LaRh$_{2}$Si$_{2}$N (space group I4/mmm), (001) face, top layer Si, then 2 Rh by r2SCAN => work function φ 4.82 eV
Th$_{2}$Pd$_{2}$In intermetallic (space group P4/mbm), (100) face, top layer a half layer of In, then Pd by r2SCAN => surface energy per unit area 1.36 J/m2
beta-mercuric sulfide, missing S atom by HSE06 (remark: further charges may be stable) => ε(2+/1+) − E$_{v}$ 0.38 eV, E$_{c}$ − ε(2+/1+) 0.01 eV, ε(1+/0) − E$_{v}$ 0.39 eV, E$_{c}$ − ε(1+/0) 0.00 eV
La2ScAlO6 (space group P21/c), F on O's site, site 4e at 0.19 0.01 0.26 by r2SCAN with HSE06 band edges (remark: further charges may be stable) => number of unpaired spins in charge state +1 0.00, number of unpaired spins in charge state 0 1